Q: What does PBEsol on r2SCAN geometries give for nickel interstitial in amorphous AlN (0 charge state, average over supercells) (remark: not checked against measurements; a learned potential made the glass; a lower path may be missing)?
A: The migration energy barrier to a distance of 10 Å, referenced to the lowest site is 2.65 eV.